Computed values

[GLLB-SC] ordered In0.125Ga0.625Al0.25N (I-4m2): CBM effective mass = 0.21 m₀